AuPd (Pmmn) | LAK (remark: doubtful: the average over energy may be far from the value at the Fermi level itself, and can even change the other way) | DOS near E_F (about ±0.2 eV) 0.714 states/eV per atom | avg. Fermi velocity v_F 3.719 10⁵ m/s